DFT-r2SCAN gives an O atom (bonded to 3 In; 2.63 Å from the defect) at an O vacancy holding two H (charge +2; as one H on metal and a hydroxyl; the missing O was bonded to 2 In and 1 Ga; nearest metals Ga at 1.9 Å, In at 2.0 Å, In at 2.3 Å, Ga at 3.3 Å and Zn at 3.6 Å) in InGaZnO4 quenched into the amorphous state at 3 K ps⁻¹ (remark: not checked against measurements; a learned potential made the glass; without the cell's charged background, about 0.2 eV higher per unit of positive charge; with the core hole its sign may differ) an initial-state contribution to the O 1s binding energy shift from the average over O atoms in the defect-free film of -0.78 eV and an O 1s binding energy shift in the initial-state approximation, relative to the same atom without the defect of -0.06 eV.